Simulation summary

Formula & Space group & System & Theory & Remark & Surface energy [J/m²] \\
\hline
barium cobalt niobate & P-3m1, #164 & (0001) slab & r²SCAN & may be polar & 1.43 \\
Sc2Ni3Be intermetallic & P6_3/mmc, #194 & (0001) slab, nonmagnetic calculation & r²SCAN & - & 1.95 \\
Cu2In2TeS3 & C2 & (001) surface & r²SCAN+rVV10 & - & 0.58 \\
Sc4FeAl3 intermetallic & P4/mmm, #123 & (110) slab & r²SCAN & - & 1.47 \\
BiNiO5As & P-1, #2 & (100) slab & r²SCAN+U & - & 0.53 \\
HfTiN (hafnium titanium nitride) & Cmmm, #65 & (130) slab & r²SCAN & - & 2.32 \\
Ag3Cd2 intermetallic & Fdd2, #43 & (101) slab & r²SCAN & - & 0.89 \\
Hf2N & P42/mnm & (111) surface & r²SCAN & - & 2.19 \\
Y4N3 (yttrium nitride) & R-3m, #166 & (01-18) slab & r²SCAN & - & 1.10 \\
V2Sb24O41 & P222 & (101) surface & r²SCAN & - & 0.24 \\
Heusler Ni2LiGe & Fm-3m, #225 & (110) slab, nonmagnetic calculation & r²SCAN & - & 1.18 \\
BaYCuTe3 (barium yttrium copper telluride) & Cmcm, #63 & (001) slab & r²SCAN+rVV10 & - & 0.61 \\
ScGaB2O6 & R-3, #148 & (10-14) slab & r²SCAN & - & 0.91 \\
yttrium oxyorthogermanate & C2/c, #15 & (10-1) slab & r²SCAN+rVV10 & - & 1.21 \\
SmRh & Pm-3m & (211) surface & r²SCAN & - & 1.23 \\
La4InSb2 (lanthanum indium antimonide) & I-42d, #122 & (001) slab & r²SCAN+rVV10 & - & 1.01 \\
TlFeMo2O8 (thallium iron molybdenum oxide) & P-3, #147 & (01-12) slab & r²SCAN+U & - & 0.27 \\
RuAl3 intermetallic & P4_2/mnm, #136 & (212) slab & r²SCAN & may be polar & 1.83 \\
CaYCuAs2 & P63mc & (11-21) surface & r²SCAN & - & 1.08 \\
barium pyrovanadate & P-1, #2 & (001) slab & r²SCAN & - & 0.44 \\
ZnAl2O4 & R-3 & (11-20) surface & r²SCAN & - & 1.36 \\
C11b Ni2Ta & - & (001) slab, nonmagnetic calculation & r²SCAN & - & 2.71 \\
MgCr2O4 & Fd-3m & (310) surface & r²SCAN & may be polar & 2.04 \\
MgZnPtO4 & Imma & (101) surface & r²SCAN & may be polar & 1.77 \\